formula; space group; functional; remark; mixing enthalpy with respect to Cm Ni₃Cl₅Br and Cm Co₃Cl₅Br [meV atom⁻¹]
monoclinic Ni₂CoCl₅Br; #8; PBEsol; doubtful: it includes the strain energy of another functional's geometry; 2.968